Computed values

sulphotsumoite (Bi3Te2S), substitutional Cl on the Te site (Cl(Te)) (6-fold site), 1 out of 12 / r²SCAN+D3(BJ)-ATM / calculated highest occupied to lowest unoccupied eigenvalue gap 0.000 eV
Ni1 Pd2 Si8 Ti5 in Pm, No. 6, substitutional Ta on the Ti site (Ta(Ti)) (site 3 of 5), doped with 10% tantalum / DFT (r2SCAN) / electronic DOS in a window of about ±0.4 eV centered on the Fermi energy 0.430 states/eV per atom
Ni2 P1 Pd1 in Cmcm, No. 63, (001)-oriented surface, 9.7 Å thick film / HSE03 / calculated band gap E_g 0.00 eV
Pt1 S3 Se3 Sn2 in P3m1, No. 156, substitutional I on the Se site (I(Se)) (site 1 of 3), 1 out of 12 / r²SCAN+D3(BJ)-ATM (remark: doubtful) / calculated max. energy gap near E_F 0.468 eV